Calculated properties

- α-cristobalite SiO2(101) with 4.9 single silanols per nm², etch step (*O)SiF3 + HBr(g) → *OH + SiBrF3(g) (HBr breaking the last Si-O back bond; once the site has reacted with 2 HF), 1.63 nm² cell: HSE06-D3(BJ)//r²SCAN+rVV10 with a ωB97M-V cluster correction (remark: not checked against measurements; a proton is already shared or passed in the adsorbed state) adsorption energy ΔE_ads of the unreacted species (more negative = more strongly bound) -0.26 eV
- otherwise H-terminated Ge(001)-(2×1), reaction GeCl4(g) → GeCl3* + Cl* (dissociative adsorption) at the two atoms of one dimer (bare Ge and bare Ge), 2.56 nm² surface cell: HSE06-D3(BJ)//r²SCAN+rVV10 with a ωB97M-V cluster correction (remark: not checked against measurements) E_ads of the unreacted molecule (negative = bound) -0.60 eV, ΔE_rxn from the separated reactants to the product -2.68 eV
- Si(100)-(2×1):H with one H on each dimer atom, etch step F2(g) → 2 F (together on a further Si), with the surface's Si-Si and Si-H parted, and Si-H formed (the first reaction of F2 near the Si-Si dimer bond of (*Si)2(*SiH)SiF), 1.18 nm² surface cell: rev-vdW-DF2//r²SCAN+rVV10 (remark: not checked against measurements) adsorption energy E_ads prior to reaction, with negative values for exothermic adsorption -0.12 eV